Computed values

With SCAN, we obtain for In4Ga3Sb7 (R3m) (14% unlike-species pairs, R3m ordering) (remark: doubtful: it includes the strain energy of another functional's geometry) an E − E(R3m order, 29% unlike pairs) of -0.676 meV per atom. Calculations on Sn3Si4Ge7 (R3m) (43% unlike-species pairs, R3m ordering) with MACE-MPA-0 (machine-learned potential) yield an E − E(R3m order, 29% unlike pairs) of 0.652 meV per atom.